DFT results

When Lu2MoO6 (I-42m, no. 121) is calculated with HSE06+BSE (remark: doubtful), the binding energy of the lowest direct exciton is 1.351 eV, the energy of the lowest bright exciton is 4.423 eV and the refractive index at 589 nm with excitons is 2.119.

When Ag2SrGeCl6 (R3) is calculated with HSE06+BSE, the binding energy of the lowest direct exciton is 0.918 eV, the energy of the lowest bright exciton is 3.515 eV and the refractive index at 589 nm with excitons is 2.071.

When Ba2ZnF6 (P-3m1, no. 164) (-1.5% uniaxial strain along [0001]) is calculated with HSE06+BSE, the binding energy of the lowest direct exciton is 1.749 eV and the refractive index at 589 nm with excitons is 1.658.

We ran HSE06+BSE on YSc3O8 (Cm, no. 8) and found that its binding energy of the lowest direct exciton is 0.983 eV, its energy of the lowest bright exciton is 4.478 eV and its refractive index at 589 nm with excitons is 2.134.

We ran G0W0+BSE on 3R-silver aluminium oxide and found that its binding energy of the lowest direct exciton is 0.418 eV and its refractive index at 589 nm with excitons is 2.336.

When zircon-type scandium orthovanadate (I4_1/amd, no. 141) is calculated with HSE06+BSE, the binding energy of the lowest direct exciton is 0.548 eV and the refractive index at 589 nm with excitons is 2.317.

When Lu4O4HF3 (Pm) is calculated with HSE06+BSE (remark: doubtful), the binding energy of the lowest direct exciton is 0.951 eV, the energy of the lowest bright exciton is 5.255 eV and the refractive index at 589 nm with excitons is 1.984.

When K2HgSiSe4 (I-42m, no. 121) is calculated with HSE06+BSE, the binding energy of the lowest direct exciton is 0.492 eV and the energy of the lowest bright exciton is 2.332 eV.